DFT results

Q: What does CCSD(T)//ωB97X-D3(BJ) give for bond scission in a free WCl3(OH) molecule to form WCl3 and OH (remark: not checked against measurements)?
A: The ΔE_diss(0 K) is 4.12 eV.

Q: What does rev-vdW-DF2 give for the surface dissociation step SiFN(CH3)2* + * → SiN(CH3)2* + F* on Co/Si-terminated CoSi(100)?
A: The breaking Si-F bond distance at the TS is 2.21 angstrom, the magnitude of the imaginary frequency at the transition state in the rigid-slab approximation is 121 1/cm, the net adsorbate charge at the transition state from Bader analysis is -0.37 e and the zero-point vibrational energy correction to the forward reaction barrier is -0.02 eV.

Task: estimate the PBE0-D3(BJ)//ωB97X-D3(BJ) result for the SnH3 + F⁺ + 2e⁻ channel in the electron ionization of gas-phase SnH3F (remark: not checked against measurements).
Answer: thermodynamic threshold (T = 0 K) 22.30 eV

Q: What does r2SCAN give for an O atom (bonded to 1 In and 2 Ga at 1.90 to 2.15 Å) in amorphous indium-gallium oxide (1:2 In:Ga) (defect-free, quenched sample 2) (remark: such values missed their lab check; a learned potential made the glass)?
A: The C_Q(¹⁷O) is 3.23 MHz and the quadrupolar asymmetry parameter ηQ is 0.48.

Q: What does r2SCAN give for Cu_Al at the Σ11 (113)[1-10] symmetric tilt boundary in L1_2-ordered Al3Sc (substituting on the most compressed Al site, one solute atom per 1.11 nm²) (remark: not checked against measurements)?
A: The energy change on moving the solute from a substitutional site in bulk Al3Sc to the segregation site is 0.21 eV.

Task: estimate the harmonic transition-state theory on rev-vdW-DF2 result for Br atom transfer from adsorbed SiBr3I to the Si-terminated TaSi2(10-12) surface, leaving SiBr2I* (remark: this method missed its lab check on barriers).
Answer: 200 °C forward rate constant, log10(k/s⁻¹) 8.6, 300 °C forward rate constant, log10(k/s⁻¹) 9.3, 400 °C forward rate constant, log10(k/s⁻¹) 9.7, log10 of the site-normalized backward rate constant in s⁻¹ at unit coverages, 300 °C -4.4 and log10 γ at 300 °C, γ = reaction probability per gas-surface collision -3.2

Q: What does PBEsol on r²SCAN geometries give for the recoil ejection of Cl from the surface of Cl/TiN(100) at a coverage of 11.2 atoms/nm² on the initially bare surface (kick along the outward normal to the Cl atom, which has 1 Cl-Ti bond to the surface and is outermost, 0.71 nm² cell at 0 K) (remark: not checked against measurements)?
A: The rigid dissociation energy for loss of neutral Cl (no atoms relaxed) is 3.65 eV.

Q: What does ωB97M-V//ωB97X-D3(BJ) give for the TaBr⁺ + O dissociation pathway of isolated TaOBr⁺ (remark: not checked against measurements)?
A: The ΔE_diss(0 K) is 7.39 eV.

Task: estimate the HSE06 result for O-deficient orthorhombic Pca2_1 HfO2 with uncompensated vacancies on 3.12% of the O sites (stress-free, Hf32O62 cell, single domain, axis 1 the long one and 3 along the polarization as counted from fluorite) (remark: not checked against measurements).
Answer: piezoelectric charge coefficient (d33) -2.5 pm/V, piezoelectric charge coefficient (d31) -3.1 pm/V, piezoelectric charge coefficient (d32) -1.4 pm/V, piezoelectric charge coefficient (d15) -2.8 pm/V, piezoelectric charge coefficient (d24) 5.6 pm/V and effective piezoelectric coefficient d33,f of a clamped film along c -3.80 pm/V

Q: What does HSE06 on r²SCAN geometries give for the recoil ejection of Si(NH2) from the surface of β-Si3N4(0001) surface with 6.0 NH2/nm² and 6.0 NH/nm² (kick along the outward normal to the group Si(NH2) as a whole, which has 3 Si-N bonds to the surface and whose Si lies 2.27 Å below the highest atom, 1.50 nm² cell at 0 K) (remark: not checked against measurements)?
A: The unrelaxed removal energy of neutral Si(NH2) (all atoms fixed) is 12.89 eV.

Q: What does r²SCAN+rVV10//rev-vdW-DF2 give for the reaction CHCHCHCHC* → CCHCHCHC* + H* on Rh(111) (remark: not checked against measurements; the slab's lower magnetic state isn't used)?
A: The reaction energy for separately adsorbed reactants and products is -0.30 eV.

Task: estimate the r²SCAN+rVV10 result for SF4 adsorbed on Ru(0001), with a quarter layer of O in hcp hollows (2×2) (coverage 0.99 per nm², reacted: split into SF3 (on Ru) and F (on Ru), 1 S-F bond opened) (remark: not checked against measurements; other products may be lower).
Answer: E_ads for reactive adsorption from the gas phase (negative if exothermic) -1.92 eV

Task: estimate the HSE06 result for Na on Hf's site in monoclinic HfO2 (space group P21/c) (net spin 1 μB at charge 0 and 0 μB at charge -1, in a metastable form at charge 0) (remark: the host also self-traps holes; such energies were too low in their lab check).
Answer: vertical hole photoionization energy of the defect in charge state 0 2.49 eV

Task: estimate the ωB97M-V//ωB97X-D3(BJ) result for anion dissociation (IrBr2⁻ → IrBr + Br⁻, gas phase) (remark: not checked against measurements).
Answer: ΔE_diss(0 K) 3.22 eV

Q: What does optB88-vdW//rev-vdW-DF2 give for c-[CCH(O)CHCHCHCH]* + O* → c-[CCH(O)CCHCHCH]* + OH* on Mo(111) (remark: the same calculation in rev-vdW-DF2 missed its lab check)?
A: The activation barrier with respect to the separately adsorbed reactants is 1.56 eV.

Q: What does HSE06 give for Cr_Hf in free-standing monolayer 1T-HfS2?
A: The preferred charge state when the Fermi level lies at the middle of the band gap is -1 e, the q_max (stable charge states) is 1 e and the most negative stable charge state is -1 e.

Q: What does r²SCAN + Boltzmann transport with a constant mean free path give for orthorhombic Rh3LaSi2 (space group Imma) (r2SCAN structure, axes c < a < b) (remark: this method missed its lab check; so anisotropic that a polycrystal's value can lie far from the mean)?
A: The 295 K Hall concentration (unsigned, from the mean Hall coefficient) is 0.298 ×10²² cm⁻³ and the Hall mobility at 295 K normalized to a 1 nm mean free path is 5.29 cm² V⁻¹ s⁻¹.

Task: estimate the RPBE on r²SCAN+rVV10 geometries result for Pd adatom on free-standing single-layer 1H-MoS2 containing three empty S columns about one ring (remark: the same calculation in r2SCAN+rVV10 missed its lab check).
Answer: Eb at the lowest-energy site, relative to the free atom (positive = bound) 3.65 eV, energy at the top of the pass-through barrier, relative to the atom far from the sheet -1.64 eV, energy at the most stable site relative to an adatom on the pristine sheet -2.12 eV and ETS for penetration vs. adatom on the pristine sheet -0.11 eV

Task: estimate the transition-state theory on optB88-vdW//r²SCAN+rVV10 result for pentakis(dimethylamido)tantalum adsorbed on a full inhibitor layer of acetic acid (bound by AcOH + OH* → C2H3O2* + H2O; 3.4 per nm²) on a-SiO2 with a surface OH coverage of 4.1 per nm² (1.45 nm² cell) (remark: not checked against measurements; one patch of a glass that a learned potential made; the slab has a lower form; with estimated vibrations).
Answer: lg(k_des/s⁻¹), molecular desorption, T = 150 °C 11.6

Q: What does HSE06 + Boltzmann transport with a constant relaxation time give for cubic BeTi (space group Pm-3m) (r2SCAN structure) (remark: the same calculation in r2SCAN missed its lab check on Hall coefficients for a constant mean free path; it may really have a gap in this method)?
A: The ordinary low-field Hall coefficient RH at 295 K (negative for electrons) is 14.7 ×10⁻¹⁰ m³/C.

Q: What does HSE06 give for O at an interstitial site in zinc-blende gallium phosphide (remark: a charge may not be stable; a lower state may be missing; this method missed its lab check)?
A: The E(0/2-) - E_VBM is 2.06 eV and the E_CBM - E(0/2-) is 0.20 eV.

Q: What does r²SCAN+rVV10 give for monoclinic (P21/c) ZrO2 with Ca on 6.25% of the cation sites and compensating vacancies on 3.12% of the O sites (clamped to the polar phase's (001) plane at -2% biaxial strain, in its own lowest orientation, one quasi-random Zr30Ca2O62 cell) (remark: the monoclinic phase is strongly distorted)?
A: The V/N_cation is 34.39 Å³ and the mean in-plane stress (tensile positive) is -9.1 GPa.

Task: estimate the r²SCAN+rVV10 result for the reaction Si-C + H2O → Si-OH + H-C of one molecule with one Si-C bond in hydrogenated amorphous silicon carbonitride (SiCN:H) with 39% H (modelled as Si36N22C28H54) (at one 1.85 Å bond picked as typical, with the attacked Si bonded to 1 H, 1 N and 2 C, and the leaving C to 1 H and 3 Si at angles of 106°, 110° and 116° to the bond, before the molecule comes) (remark: the glass is a bond-switching model).
Answer: net Bader charge of the silicon atom under attack 2.83 e and Bader charge on the leaving C atom -2.12 e

Q: What does PBEsol give for WC-type niobium nitride?
A: The lattice parameter along the a axis is 2.935 angstrom and the cell length c is 2.856 angstrom.
Experiment gives it a = 2.95 Å (WC type, Nb-rich limit of homogeneity range).